Simulation summary

An O atom (bonded to 1 In, 1 Ga and 1 Zn; 2.54 Å from the defect) at an O vacancy with one H 2.0 Å away (charge -1; as H on metal; the missing O was bonded to 3 In and 1 Ga; the metals nearest to the vacant site are Ga at 1.8 Å, In at 1.8 Å, In at 2.2 Å, In at 2.4 Å and Ga at 3.8 Å) in amorphous In-Ga-Zn oxide (In:Ga:Zn = 3:2:1) was studied in r2SCAN (remark: such values missed their lab check; a learned potential made the glass; it may ionize in a larger cell; metals trap two of the electrons, and in HSE06 such forms are almost never as stable as charge +1), where its ¹⁷O quadrupole coupling constant (C_Q) equals 5.30 MHz and its asymmetry parameter η of the electric field gradient tensor equals 0.27. Within r²SCAN+rVV10//rev-vdW-DF2, the deposition of Mo₅Si₃(s) from 5 Mo(CO)₆(g), 3 SiHCl₃(g) and 3 H₂(g) with release of 30 CO(g) and 9 HCl(g) (remark: this method missed its lab check, putting depositions too far uphill) is found to have a reaction energy without zero-point or thermal corrections of 30.08 eV, a ΔG_rxn (200 °C, each gas at 1 bar) of 9.31 eV, a ΔG_rxn (300 °C, each gas at 1 bar) of 5.34 eV and a ΔG_rxn (400 °C, each gas at 1 bar) of 1.42 eV. Within r²SCAN+rVV10, the etch step *OH + *OH → *O + H2O(g) (H2O forming from OH and a neighbouring OH; once the site has reacted with 2 HCl) on clean TiO₂(110) (rutile) (1.15 nm² slab cell) (remark: not checked against measurements; sensitive to the slab's thickness; the initial surface may have a lower form) is found to have a kinetic barrier of 1.45 eV and a reverse reaction barrier with the products still adsorbed of 0.93 eV. Substitutional Cr (Cr_C) in C [Fd3̄m, no. 227] (charge 0, spin 1, about Td symmetry, nucleus: Cr with 12 C at 1.78 to 2.57 Å, part of the defect and with the most spin) was studied in HSE06 (remark: transition-metal guests' couplings missed their lab check; the orbital term is left out, and may be large), where its ⁵³Cr isotropic hyperfine parameter a equals 7.29 MHz and its b(⁵³Cr) (hyperfine convention A∥ = a_iso + 2b) equals 0.00 MHz.